When one P atom captured by the N monovacancy in TaN in P-6m2, no. 187 (P next to 6 Ta and 8 N, including the vacancy's formation, P taken from P2 gas, removed N referred to the pure element) is calculated with PBEsol on rescaled r2SCAN geometries (remark: not checked against measurements), the solution energy E_sol excluding zero-point energy is 2.17 eV and the ΔE_sol (with r2SCAN ZPE correction) is 2.24 eV.
When substitutional titanium on the aluminum site in AlV2C in P63/mmc, no. 194 is calculated with DFT-r2SCAN (remark: not checked against measurements), the dissolution energy of Ti with elemental bulk Ti and Al as reference states is 0.51 eV.
When Mn on Si's site in Mo3Si in Pm-3n (rich limits set by the pure elements or spontaneous vacancies, ignoring other compounds) is calculated with RPBE on r2SCAN geometries (remark: not checked against measurements), the defect formation energy of dissolved Mn, Mo-rich chemical potentials, bulk Mn reference is 0.18 eV and the defect formation energy of dissolved Mn, Si-rich chemical potentials, bulk Mn reference is 1.40 eV.
When substitutional lanthanum on the tungsten site in WC in P-6m2, no. 187 (rich limits set by the pure elements or spontaneous vacancies, ignoring other compounds) is calculated with PBEsol on r2SCAN geometries (remark: not checked against measurements; may not be converged with the cell's size), the defect formation energy of dissolved La, W-rich chemical potentials, bulk La reference is 6.83 eV and the defect formation energy of dissolved La, C-rich chemical potentials, bulk La reference is 6.33 eV.
We ran PBEsol on r2SCAN geometries on substitutional calcium on the silicon site in Ni3Si in Pm-3m, no. 221 (rich limits set by the pure elements or spontaneous vacancies, ignoring other compounds) (remark: not checked against measurements) and found that its defect formation energy of dissolved Ca, Ni-rich chemical potentials, bulk Ca reference is 1.33 eV and its defect formation energy of dissolved Ca, Si-rich chemical potentials, bulk Ca reference is 3.45 eV.
When an Zn atom inserted into amorphous ZrSiO4 (charge +2, Fermi level at mid-gap, mean over cells' lowest sites) is calculated with DFT-r2SCAN (remark: not checked against measurements; a learned potential made the glass), the insertion energy relative to bulk Zn is -0.82 eV and the solution energy referenced to the isolated Zn atom is -2.30 eV.
When Ru on Al's site in IrAl in Pm-3m is calculated with optB86b-vdW on r2SCAN geometries (remark: not checked against measurements), the dissolution energy of Ru with elemental bulk Ru and Al as reference states is 3.61 eV.
When an La atom inserted into amorphous Si4O5N2 (charge +1, Fermi level at mid-gap, mean over cells' lowest sites) is calculated with r2SCAN+rVV10 on r2SCAN geometries (remark: not checked against measurements; a learned potential made the glass), the insertion energy relative to bulk La is -3.10 eV and the solution energy referenced to the isolated La atom is -7.32 eV.
When an extra Ag atom in amorphous LaAlO3 (charge +1, Fermi level at mid-gap, mean over cells' lowest sites) is calculated with r2SCAN+rVV10 on r2SCAN geometries (remark: not checked against measurements; a learned potential made the glass), the insertion energy relative to bulk Ag is 1.20 eV and the solution energy referenced to the isolated Ag atom is -1.97 eV.
We ran optB86b-vdW on r2SCAN geometries on substitutional rhenium on the scandium site in AlSc in Pm-3m, no. 221 (remark: not checked against measurements) and found that its dissolution energy of Re with elemental bulk Re and Sc as reference states is 1.80 eV.
We ran PBEsol on r2SCAN geometries on an Be atom inserted into amorphous TiB2 (relaxed from the largest voids, mean over sites) (remark: not checked against measurements; a learned potential made the glass; the glass settled further at some sites) and found that its insertion energy relative to bulk Be is -0.20 eV.
When F trapped at a vacancy in Zr in P63/mmc (F next to 5 Zr, including the vacancy's formation, F taken from HF with release of H2) is calculated with RPBE on rescaled r2SCAN geometries (remark: not checked against measurements), the solution energy E_sol excluding zero-point energy is 0.84 eV and the ΔE_sol (with r2SCAN ZPE correction) is 0.78 eV.